Simulation summary

With PBEsol ΔSCF on r2SCAN geometries, we obtain for a zinc divacancy (V_Zn–V_Zn) in zinc blende ZnS (space group F-43m, cubic) (charge -2, atom: S with 3 Zn at 2.25 to 2.28 Å, 2.2 Å from the defect) (remark: such values missed their lab check, which had only other elements) an E_B(S 2p) − E_B(S 2p, perfect crystal) of -1.58 eV. With r2SCAN ΔSCF, we obtain for the S-S pair (S_N–S_N) in BN (space group F-43m, cubic) (charge 0, atom: S with 4 B at 1.77 to 2.23 Å, part of the defect) (remark: such values missed their lab check, which had only other elements) a S 2p core-level binding energy shift relative to substitutional S on the N site in charge state +1 of -2.07 eV, a S 2p BE shift due to initial-state effects, relative to the S-on-N defect at q = +1 of -2.03 eV and a core-hole screening contribution to the S 2p binding-energy shift with respect to substitutional S_N with charge +1 of -0.04 eV. With r2SCAN ΔSCF on HSE06+D3(BJ) geometries, we obtain for an S atom (bonded to 3 Mo at 2.35 to 2.37 Å; 3.1 Å from the defect's centre; 1.5 Å into the monolayer MoS2 from the other interface) at an S vacancy (charge -1; spin moment 1 μB; 1.5 Å into the monolayer MoS2 from the interface) in a stack of amorphous HfO2 film on a monolayer of MoS2 (remark: atoms' shifts narrowly missed their lab check; one small model of the interface; the mean of any spin-split line) a S 2p binding-energy shift relative to the defect-free monolayer MoS2 mean line of -0.54 eV. With HSE06 ΔSCF on r2SCAN geometries, we obtain for a sulfur–tungsten divacancy (V_S–V_W) in 2H-WS2 (2H polytype, at the measured lattice, charge -2, atom: S with 2 W at 2.34 to 2.38 Å, 2.4 Å from the defect) (remark: such values missed their lab check, which had only other elements; the ground state's spin is unsure) an E_B(S 2p) − E_B(S 2p, perfect crystal) of -2.16 eV.